Calculated properties

r²SCAN run on Tl4SiGeS10 (space group P1), on the lattice of In4SiGeS10 (remark: doubtful) finished: orientationally averaged effective hole mass (harmonic average) = 0.938 m0
TASK run on Ag1 Ca1 F1 Te1 (space group P4/nmm), +1% [001] uniaxial strain, lateral dimensions fixed (remark: doubtful) finished: orientationally averaged effective hole mass (harmonic average) = 0.597 m0
HSE run on Hf1 K2 Li2 S4 (space group C2/m), +3.38% shear deformation between [010] and [001] (remark: doubtful) finished: orientationally averaged effective hole mass (harmonic average) = 0.723 m0
r2SCAN+D3(BJ) run on C3H6N8 (space group P-1), at a pressure of 1 GPa (remark: doubtful) finished: orientationally averaged effective hole mass (harmonic average) = 2.984 m0
r²SCAN run on Al2 As2 Ga3 N3 (space group C2), (001)-plane biaxial strain: -3% finished: orientationally averaged effective hole mass (harmonic average) = 1.266 m0, E_strained − E_unstrained = 20.30 meV atom⁻¹, half-trace of the in-plane stress tensor (compression negative) = -7.509 GPa
r2SCAN-L run on PbS (lead sulfide) (space group P6_3mc), (0001) plane strained biaxially by +2%, remaining dimensions unchanged finished: orientationally averaged effective hole mass (harmonic average) = 0.652 m0; vs experiment: unstrained PbS (halite, Fm-3m): hole mass = 0.1 m_e (density-of-states)
AM05 run on Al1 Nb1 O6 Sr2 (space group P4/mmm) finished: orientationally averaged effective hole mass (harmonic average) = 1.216 m0
HSE run on Al2 S2 Se3 (space group Cm), uniaxial strain ∥ [010]: -2% (remark: doubtful) finished: orientationally averaged effective hole mass (harmonic average) = 0.978 m0
r2SCAN+D3(BJ) run on ordered GaTe0.5S0.5 (space group R3m), -3% [1-100] uniaxial strain, lateral dimensions fixed (remark: doubtful) finished: orientationally averaged effective hole mass (harmonic average) = 0.265 m0
EV93 run on NaTaO3 (space group Cmmm) finished: orientationally averaged effective hole mass (harmonic average) = 2.212 m0
GGA-PBEsol run on Cd2 Hf7 O16 (space group R-3) (remark: doubtful) finished: orientationally averaged effective hole mass (harmonic average) = 6.521 m0
LDA (VWN) run on Ga1 O3 Sb1 (space group Pm-3m) (remark: doubtful) finished: orientationally averaged effective hole mass (harmonic average) = 1.326 m0
LDA run on scotlandite (lead sulfite) finished: orientationally averaged effective hole mass (harmonic average) = 2.801 m0
r²SCAN run on ordered AgZnAl0.5Ga0.5S3 (space group P1) finished: orientationally averaged effective hole mass (harmonic average) = 1.191 m0, G_VRH = 25.99 GPa, modulus of elasticity (Hill average) = 69.58 GPa, VRH Poisson's ratio = 0.339, polycrystalline longitudinal sound velocity = 5.017 km s⁻¹
r²SCAN run on ordered AlTa0.5Nb0.5O4 (space group Pnc2), at a pressure of 12 GPa finished: orientationally averaged effective hole mass (harmonic average) = 1.452 m0
PBEsol+D3(BJ) run on C8O4Se2 (space group Pca21) finished: orientationally averaged effective hole mass (harmonic average) = 1.808 m0